Calculated properties

crystal  space group  system  method  remark  energy of formation [eV per atom]
Ti2VS3  P6322  -  HSE06  doubtful: it includes the strain energy of another functional's geometry  -1.34
Ga₂GeSe  I-42d  -  HSE06  -  -0.35
SnPb2CdS4  P4/mmm  -  BLYP  -  -0.57
Bi₂Sb₄Se₄Te₅  Cm  -  r2SCAN+D3(BJ)  -  -0.23
Sr₅SSe₄  I4/mmm  -  PET-OMat-S (machine-learned potential)  -  -2.08
Ni₅AsTe₂  I4/mmm  atomically thin sheet, 1 layer  r2SCAN+D3(BJ)  -  -0.13
K₂FrH₃  P-3m1  -  HSE06  -  -0.16
Be₈Rb₂As₅P  P2/m  -  PBEsol  -  -0.21
RhAuCu2  P4/mmm  -  r2SCAN-L  doubtful: it includes the strain energy of another functional's geometry  0.06
BiLaO₄  C2/c  -  SevenNet-0+D3(BJ) (machine-learned potential)  -  -2.11
BiAgCs₂Br₆ double perovskite  -  -  PBEsol  -  -1.26
NiCdF₄  Cmmm  -  r2SCAN  -  -2.32
Ag₂RhZr  I4/mmm  -  PBEsol  -  -0.37
Sn₂Pb₃Se₂Te₃  C2/m  -  PBEsol  -  -0.40
RuZr₆Se₂  P-62m  -  rMS-RPBEl  -  -0.72
BaSrPdGa  R3m  -  r2SCAN  -  -0.56